Computed values

VSnS4, sheet, +1% uniaxial strain in its plane, at right angles to a shortest lattice vector by PBEsol -> WF 5.9 eV
Sn2Cd2S3Te, sheet by LDA (remark: doubtful) -> WF 4.6 eV